Calculated properties

1. gaseous SiMe2I2, name: diiododimethylsilane: G0W0@ωB97X-D3(BJ)//ωB97X-D3(BJ) (remark: not checked against measurements) vertical ionization energy from occupied level 11 (counted from the HOMO, degenerate levels as one) 20.9 eV, vertical ionization energy from occupied level 12 (counted from the HOMO, degenerate levels as one) 21.5 eV, vertical ionization energy from occupied level 13 (counted from the HOMO, degenerate levels as one) 22.8 eV, vertical ionization energy from occupied level 14 (counted from the HOMO, degenerate levels as one) 23.4 eV